DFT results

At the r²SCAN level, Mg13Ag3 in P-6m2 shows a Fermi-level DOS projected onto Ag 4d orbitals (per eV per Ag atom) of 0.021.